Calculated properties

## Cu self-diffusion along the coincidence interface of Cu(111) with Mo(110), matched at 10:8 surface cells, rotated by 5.3°, Mo strained by 0.3% and -1.7%
r²SCAN results
remark: this method missed its lab check; an idealized interface
migration barrier of the Cu vacancy (along [-101]): 0.57 eV
migration barrier of the Cu vacancy (along [1-21]): 0.76 eV
migration barrier of the Cu self-interstitial (along [-101]): 0.51 eV
migration barrier of the Cu self-interstitial (along [1-21]): 0.52 eV

## Cu self-diffusion along the Σ13 (510)[001] symmetric tilt grain boundary in fcc Cu
r²SCAN results
remark: this method missed its lab check
migration barrier of the Cu vacancy (along [001]): 0.32 eV
migration barrier of the Cu vacancy (along [1-50]): 1.20 eV
migration barrier of the Cu self-interstitial (along [001]): 0.20 eV